Simulation summary

crystal & space group & system & functional & remark & result \\
\hline
Cu3AsO4 & P-43m & p-type carriers & HSE06 + spin-orbit coupling & - & S at carrier concentration 1e+18 cm⁻³ and T = 600 K -222 μV/K; S at carrier concentration 1e+19 cm⁻³ and T = 600 K 54 μV/K; S at carrier concentration 1e+20 cm⁻³ and T = 600 K 385 μV/K; S at carrier concentration 1e+21 cm⁻³ and T = 600 K 204 μV/K \\
Cs3HSe2O8 phase III & - & electron carriers & HSE06 + spin-orbit coupling & - & S at carrier concentration 1e+18 cm⁻³ and T = 600 K -497 μV/K; S at carrier concentration 1e+19 cm⁻³ and T = 600 K -302 μV/K; S at carrier concentration 1e+20 cm⁻³ and T = 600 K -127 μV/K \\
potassium lithium yttrium fluoride (KLiYF5) & P21/c & p-type carriers & r2SCAN + spin-orbit coupling & The holes are so heavy that they may hop rather than move in bands, which the calculation assumes & S at carrier concentration 1e+18 cm⁻³ and T = 600 K 833 μV/K; S at carrier concentration 1e+19 cm⁻³ and T = 600 K 634 μV/K; S at carrier concentration 1e+20 cm⁻³ and T = 600 K 436 μV/K; S at carrier concentration 1e+21 cm⁻³ and T = 600 K 235 μV/K \\
TiSrTeO6 & P312 & p-type carriers & HSE06 + spin-orbit coupling & The holes are so heavy that they may hop rather than move in bands, which the calculation assumes & S at carrier concentration 1e+18 cm⁻³ and T = 600 K 826 μV/K; S at carrier concentration 1e+19 cm⁻³ and T = 600 K 628 μV/K; S at carrier concentration 1e+20 cm⁻³ and T = 600 K 429 μV/K; S at carrier concentration 1e+21 cm⁻³ and T = 600 K 229 μV/K \\
PdNb2Se2S4 & C2/m & electron carriers & r2SCAN + spin-orbit coupling & The undoped crystal's own electrons and holes change the coefficient by 10 μV/K or more up to 10²¹ per cm³ at 300 K, up to 10²¹ at 600 K and up to 10²¹ at 900 K, and the second set's often at heavier doping and lower temperature too. Those values hang on the overlap, and on giving electrons and holes the same relaxation time. r2SCAN can close a real gap & S at carrier concentration 1e+18 cm⁻³ and T = 600 K -13 μV/K; S at carrier concentration 1e+19 cm⁻³ and T = 600 K -13 μV/K; S at carrier concentration 1e+20 cm⁻³ and T = 600 K -12 μV/K; S at carrier concentration 1e+21 cm⁻³ and T = 600 K -3 μV/K \\
barium tin fluoride (BaSn2F6) & C2/c & p-type carriers & HSE06 + spin-orbit coupling & - & S at carrier concentration 1e+18 cm⁻³ and T = 600 K 749 μV/K; S at carrier concentration 1e+19 cm⁻³ and T = 600 K 551 μV/K; S at carrier concentration 1e+20 cm⁻³ and T = 600 K 353 μV/K; S at carrier concentration 1e+21 cm⁻³ and T = 600 K 158 μV/K \\
4H-ZnS & P63mc & electrons & r2SCAN + spin-orbit coupling & - & S at carrier concentration 1e+20 cm⁻³ and T = 600 K -61 μV/K \\
C6H8BKN4 & Cmc21 & p-type carriers & r2SCAN + spin-orbit coupling & The holes are so heavy that they may hop rather than move in bands, which the calculation assumes & S at carrier concentration 1e+18 cm⁻³ and T = 600 K 858 μV/K; S at carrier concentration 1e+19 cm⁻³ and T = 600 K 660 μV/K; S at carrier concentration 1e+20 cm⁻³ and T = 600 K 462 μV/K; S at carrier concentration 1e+21 cm⁻³ and T = 600 K 263 μV/K \\
lithium barium antimonide (LiBaSb) & P63/mmc & electron carriers & HSE06 + spin-orbit coupling & - & S at carrier concentration 1e+18 cm⁻³ and T = 600 K -598 μV/K; S at carrier concentration 1e+19 cm⁻³ and T = 600 K -400 μV/K; S at carrier concentration 1e+20 cm⁻³ and T = 600 K -213 μV/K; S at carrier concentration 1e+21 cm⁻³ and T = 600 K -80 μV/K \\
Al(SO4)F & C2/c & holes & r2SCAN + spin-orbit coupling & - & S at carrier concentration 1e+18 cm⁻³ and T = 600 K 784 μV/K; S at carrier concentration 1e+19 cm⁻³ and T = 600 K 586 μV/K; S at carrier concentration 1e+20 cm⁻³ and T = 600 K 389 μV/K; S at carrier concentration 1e+21 cm⁻³ and T = 600 K 199 μV/K \\
barium calcium tungsten oxide (Ba2CaWO6) & C2/m & p-type carriers & r2SCAN + spin-orbit coupling & - & S at carrier concentration 1e+18 cm⁻³ and T = 600 K 846 μV/K; S at carrier concentration 1e+19 cm⁻³ and T = 600 K 648 μV/K; S at carrier concentration 1e+20 cm⁻³ and T = 600 K 449 μV/K; S at carrier concentration 1e+21 cm⁻³ and T = 600 K 251 μV/K \\
CdZnSeS & P3m1 & holes & r2SCAN + spin-orbit coupling & - & S at carrier concentration 1e+18 cm⁻³ and T = 600 K 616 μV/K; S at carrier concentration 1e+19 cm⁻³ and T = 600 K 420 μV/K; S at carrier concentration 1e+20 cm⁻³ and T = 600 K 238 μV/K; S at carrier concentration 1e+21 cm⁻³ and T = 600 K 103 μV/K \\